Compound, Symmetry, Functional, Result
Li7Nb8O24, No. 1, DFT (r2SCAN), density of states effective mass for electrons 8.8 mₑ; electron effective density of states (Nc) at 300 K 6.6e+20 cm^-3; ΔE to next CB (same spin) 0.04 eV; energy of the opposite-spin conduction band minimum above the CBM 2.63 eV; effective mass of holes 20 mₑ; m_dh* 10 mₑ
potassium tetrafluorocuprate(II), No. 64, DFT (r2SCAN), density of states effective mass for electrons 14 mₑ; electron effective density of states (Nc) at 300 K 1.4e+21 cm^-3; ΔE to next CB (same spin) 0.00 eV; energy of the opposite-spin conduction band minimum above the CBM 2.72 eV; effective mass of holes 4.5 mₑ; m_dh* 13 mₑ
BaF7FeMn, No. 9, r2SCAN+U, density of states effective mass for electrons 33 mₑ; electron effective density of states (Nc) at 300 K 4.8e+21 cm^-3; ΔE to next CB (same spin) 0.00 eV; m_dh* 24 mₑ; effective density of states at the valence band edge at 300 K 3e+21 cm^-3; energy offset ΔE to the next same-spin valence band 0.00 eV
C10H8ClN3O4, No. 2, r2SCAN+rVV10, density of states effective mass for electrons 2.0 mₑ; electron effective density of states (Nc) at 300 K 7e+19 cm^-3; spacing of the two lowest CBs 0.05 eV; effective mass of holes 4.0 mₑ; m_dh* 4.2 mₑ; effective density of states at the valence band edge at 300 K 2.1e+20 cm^-3